DFT results

- hydroxylated (-111) surface of monoclinic ZrO2 with 4.5 bridging OH groups per nm², surface Zr atom (bonded to 6 O, and to Cl of the adsorbate; 1.2 Å below the adsorbate-free surface's top heavy atom) beside intact adsorbed TaCl5, coverage 0.75 per nm²: r2SCAN+rVV10 (remark: a bond of the surface opens) smallest bond length d(Zr–O) 2.01 Å, longest Zr–O bond length 2.42 Å, Zr–Cl bond length to the adsorbate 2.80 Å